Calculated properties

Formula	Space group	Method	in-plane ρ_0 × λ (⊥ c) [10⁻¹⁶ Ω m²]	ρλ along the c-axis [10⁻¹⁶ Ω m²]
RhRu₃	P6̄m2	r²SCAN	4.854	7.671